{"compound": "IGZO", "space_group": "P2/m", "system": "H interstitial next to Li at the Zn position (H_i–Li_Zn), row-ordered Ga/Zn, q = +1, S = 1/2, approximately C1 symmetry", "method": "r²SCAN on HSE06 geometries", "net spin on all the Ga atoms [electrons]": -0.02, "net spin on all the H atoms [electrons]": 0.00, "net spin on all the In atoms [electrons]": -0.01, "net spin on all the Li atoms [electrons]": -0.01, "net spin on all the O atoms [electrons]": 0.98, "net spin on all the Zn atoms [electrons]": 0.05}